compound & space group & case & functional & remark & result \\
\hline
gaseous MoI3 & - & - & PBE0-D3(BJ) & - & electric dipole moment 0.00 D; orbital energy of the HOMO -6.86 eV; calculated HOMO-LUMO energy gap 3.00 eV; ZPVE 5.1 kJ/mol; S°(298 K) 393 J/(mol K); harmonic vibrational frequency of the most intense IR band 276 cm^-1 \\
methylated amorphous SiO2 (a model of SiOCH), with 2.8 Si-CH3 and 1.4 OH per nm² & - & MoOF4 adsorbed, 1.45 nm² cell & r²SCAN+rVV10 & not checked against measurements; one patch of a glass that a learned potential made; the slab may have a lower form & adsorption energy for molecular (undissociated) adsorption, negative if favorable -0.91 eV \\
gas-phase reaction Ca(tfac)2 → Ca(tfac) + tfac & - & tfac: trifluoroacetylacetonato & a collision-limit estimate on r²SCAN-D4//PBE0-D3(BJ) & not checked against measurements & log10 k$_{∞}$ (s⁻¹), upper bound, 200 °C -37.7; log10 k$_{∞}$ (s⁻¹), upper bound, 300 °C -27.5; log10 k$_{∞}$ (s⁻¹), upper bound, 400 °C -20.3 \\
gaseous InF3(C2H4)⁺ & - & doublet, rearranged, cation of: (ethylene)trifluoroindium & ωB97X-D3(BJ) & - & In Hirshfeld charge 1.05 e; least positive fluorine partial atomic charge (Hirshfeld) -0.26 e; max. Hirshfeld charge on one F atom -0.04 e; Hirshfeld spin population on the In atom 0.11; spin population (Hirshfeld) of each fluorine atom 0.04 \\
gas-phase reaction SiH3N(C(CH3)(NCH3))(CH3) → SiH3N(C(CH3)(N))(CH3) + CH3 & - & - & a collision-limit estimate on ωB97M(2)//PBE0-D3(BJ) with Lindemann falloff & not checked against measurements & upper-limit log10 k (k in s⁻¹) at 300 °C with 100 Pa of N$_{2}$ as bath gas -11.7 \\
aqueous [Ti(C6H5O2)(OH)(H2O)4]²⁺ & - & octahedral, singlet, ligand bound by 1 phenolic O, protonated at phenolic O; ligand, in any protonation state: catecholate & B3LYP-D4/C-PCM with 12 explicit outer waters & - & mean bond length from Ti to the ligand's phenolic O 1.798 Å; average titanium–hydroxide bond distance 1.767 Å; mean Ti–O(aqua) distance 2.114 Å; n$_{HB}$ donated to outer-shell waters 8; number of hydrogen bonds donated to the solute by outer-shell water molecules 2 \\
transition state in the aqueous cleavage of the In-O bond of In(OH)2(H2O)-OIn(OH)2(H2O) (a cluster model of In2O3) by water (helped by NH3) & - & 3 further explicit waters, etchant at 1 mol/L, hydrolysis; at this point: In-O breaks & ωB97M-V/SMD//B3LYP-D4 & - & Wiberg bond order between the central In and the leaving O 0.07; IAO charge on the central In atom 1.59 e; leaving O atom charge (IAO) -0.92 e \\
clean Mo(110) single-crystal surface & - & ordered monolayer of the phosphonic acid C18H39O3P (R-PO(OH)2 → RPO3H* + ½ H2, R = octadecyl), coverage 3.58 molecules nm⁻², 1 per surface cell & BEEF-vdW on rev-vdW-DF2 geometries & not checked against measurements & energy change per molecule on reaction of the gas with the uncoated surface (negative if energy is released) -3.47 eV; work function of the surface without the monolayer 4.79 eV \\
gaseous Mo(CO)3 & - & name: tricarbonylmolybdenum & binary-encounter-Bethe (BEB) theory on Hartree-Fock orbitals with an ωB97M-V threshold & not checked against measurements; Hartree-Fock's electronic state may differ from DFT's & σ$_{max}$ (total electron-impact ionization) 14.1 Å²; electron energy at the ionization cross section maximum 84 eV \\
Y-substituted wurtzite GaN (33.3% cation-site substitution) & - & (0001) film, biaxial strain ε = -2%, one Ga$_{32}$Y$_{16}$N$_{48}$ quasirandom cell, no domain walls & LDA & not checked against measurements & C11 237 GPa; C12 134 GPa; C13 131 GPa; C33 247 GPa; C44 47 GPa \\
Si-I & - & substitutional Zr (Zr$_{\mathrm{Si}}$), 1×10²⁰ cm⁻³ neutral defects, Zr displaced from the lattice site after relaxation & HSE06 (partly with r²SCAN force constants) + T-matrix and Boltzmann transport & the same calculation in r2SCAN missed its lab check; from a small supercell, whose images affect the defect strongly & ⟨τ$_{ph}$-def⁻¹⟩ at 1 THz (mass difference only) 0.15 ns⁻¹; ⟨τ$_{ph}$-def⁻¹⟩ at 1.5 THz (mass difference only) 0.93 ns⁻¹; ⟨τ$_{ph}$-def⁻¹⟩ at 2 THz (mass difference only) 4.3 ns⁻¹; ⟨τ$_{ph}$-def⁻¹⟩ at 3 THz (mass difference only) 120 ns⁻¹; ⟨τ$_{ph}$-def⁻¹⟩ at 4 THz (mass difference only) 93 ns⁻¹; ⟨τ$_{ph}$-def⁻¹⟩ at 6 THz (mass difference only) 50 ns⁻¹ \\
gaseous ZnEt2(SMe2) & - & name: (dimethyl sulfide)diethylzinc & B2GP-PLYP-D3(BJ)//ωB97X-D3(BJ) & not checked against measurements; more diffuse functions might bind the anion more; the ion is at best metastable; a dipole-bound anion wouldn't show in this basis & EA (adiabatic, anion made up of loosely associated fragments) -0.55 eV \\
amorphous form of InGaZnO$_{4}$ & - & Ga atom (bonded to 5 O; to 6 O without the defect; 2.19 Å from the defect) at an O vacancy (charge +2; the missing O was bonded to 1 In, 2 Ga and 1 Zn; nearest metals Ga at 2.2 Å, Ga at 2.2 Å, In at 2.3 Å, Zn at 2.7 Å and In at 3.3 Å) & HSE06 on r²SCAN geometries & such values missed their lab check; a learned potential made the glass & ⁷¹Ga quadrupole coupling C_Q (eQV_zz/h) 17.7 MHz \\
clean (001) surface of C54-type TiSi$_{2}$ & - & reaction MoCl5 → MoCl4* + Cl* at a full inhibitor layer of acetic acid (bound by AcOH → C2H3O2* + H*; 3.2 per nm²), 10 Pa gas pressure, 1.57 nm² cell & transition-state theory on r²SCAN+rVV10 & not checked against measurements; an unconfirmed saddle; the slab has a lower form; with estimated vibrations & Arrhenius parameter E$_{a}$ for the rate constant from the adsorbed state at 400 °C 0.25 eV; lg(A/s⁻¹) for the forward reaction of the adsorbed reactant, T = 400 °C 13.2; log10 of the forward rate constant from the adsorbed state (s⁻¹) at 400 °C 11.3; lg of the reactive collision probability at the surface at 400 °C 0.0 \\
cubic InP & #216 & intrinsic stacking fault (ISF) on (111), free-hole density of 10×10²⁰ /cm³ & HSE06 on r²SCAN geometries & not checked against measurements; the cell has little or no gap & fault energy per unit area 16.6 mJ/m² \\
hfac adsorbed on Ir(111) & - & hfac: hexafluoroacetylacetonate & rev-vdW-DF2 & - & sum of net atomic Bader charges over the adsorbate -1.08 e; adsorbate-induced work function change, one adsorbate per 1.61 nm² 0.20 eV; ω$_{max}$ of the adsorbate (harmonic) 3031 cm^-1 \\
Cl_O in amorphous In-Ga-Zn-O (In:Ga:Zn = 1:3:2) & - & on the oxygen site formerly bound to gallium at 1.84 and 2.01 Å and to zinc at 1.98 and 2.16 Å, Fermi energy at the conduction band edge, with respect to ½Cl$_{2}$ and ½O$_{2}$ & HSE & a learned potential made the glass; not checked against measurements; one site in one model; the ion has left its site, so it's more like an interstitial near a neutral vacancy & formation energy in charge state -1 3.64 eV \\
gas-phase dissociative ionization e⁻ + BMe2(OSiH3) → BMe(OSiH3)⁺ + CH3 + 2 e⁻ & - & - & ωB97M-V//ωB97X-D3(BJ) & not checked against measurements & E$_{th}$ (thermochemical, 0 K) 9.83 eV \\
amorphous Si$_{3}$N$_{4}$ with surface densities of 4.3 NH$_{2}$ and 4.3 NH per nm² & - & bis(ethylcyclopentadienyl)ruthenium adsorbed on a full inhibitor layer of 2,2,6,6-tetramethyl-3,5-heptanedione (enol) (bound by Hthd + NH2* → C11H19O2* + NH3; 1.7 per nm²), 10 Pa gas pressure, 1.16 nm² cell & transition-state theory on r²SCAN+rVV10 & not checked against measurements; one patch of a glass that a learned potential made; the slab has a lower form; with estimated vibrations & log10 of the equilibrium fractional coverage by the intact molecule at 250 °C, ignoring reactions -7.7 \\
isolated slab with 6 metal-atom layers built from bulk ferroelectric Pca21 Hf$_{0.5}$Zr$_{0.5}$O$_{2}$ in the (010) orientation & - & spontaneous polarization along c, Hf and Zr on alternating atomic planes, 2:1 F-for-O exchange, 1 O replaced per 27 Å² of each surface & r²SCAN+rVV10 & not checked against measurements & mean d(M–O_4c) at the surface 2.20 Å; average Bader charge of surface O_4c -1.36 e \\
loss of one H atom from adsorbed CH$_{3}$C(CH$_{2}$)NC to the Ni/Si-terminated NiSi(111) surface, leaving CH$_{2}$C(CH$_{2}$)NC* and H* & - & - & harmonic transition-state theory on optB88-vdW//rev-vdW-DF2 & the same calculation in rev-vdW-DF2 missed its lab check on barriers; the surface itself rearranges; the barrier may be far too high, as the path may not begin at the reactant's lowest pose & decadic logarithm of the forward rate coefficient in s⁻¹ at 200 °C 1.1; decadic logarithm of the forward rate coefficient in s⁻¹ at 300 °C 3.2; decadic logarithm of the forward rate coefficient in s⁻¹ at 400 °C 4.7 \\
the gas-phase reaction AuMe(PH3) → AuMe + PH3 & - & - & a collision-limit estimate on CCSD(T)//PBE0-D3(BJ) & not checked against measurements & log10 k$_{∞}$ (s⁻¹), upper bound, 200 °C 1.9; log10 k$_{∞}$ (s⁻¹), upper bound, 300 °C 4.6; log10 k$_{∞}$ (s⁻¹), upper bound, 400 °C 6.4 \\
Cu2O(100) with 5.6 bridging OH per nm² (a model of copper's native oxide) & - & reaction O-H* + WF6 → O-WF5* + HF, 1.43 nm² cell & r²SCAN+rVV10 & - & atoms-in-molecules (AIM) charge of the reacting O atom at the transition state -1.18 e; atoms-in-molecules (AIM) charge of the reacting H atom at the transition state 0.67 e; atoms-in-molecules (AIM) charge of the reacting W atom at the transition state 3.30 e; atoms-in-molecules (AIM) charge of the reacting F atom at the transition state -0.69 e \\
one oxygen atom introduced into the amorphous TiN structure & - & in one cell, at the highest saddle of the easiest endless path, with nearby atoms Ti 1.90, Ti 1.95, Ti 1.97, Ti 2.13 Å away & r²SCAN & a learned potential made the glass; no mode is imaginary here, as the unstable one also moves the host & frequency of the lowest of three localized O vibrations with the host held fixed 397 cm^-1; frozen-host O vibrational frequency ν$_{2}$ (second of three in ascending order) 541 cm^-1; O vib. freq. (highest of 3, fixed host) 709 cm^-1 \\